1. cubic YZrF6 in Fm-3m, no. 225, uniaxially strained by +1.5% along [110], zero transverse strain: r2SCAN (remark: without LO-TO splitting) highest zone-center phonon frequency 518 cm-1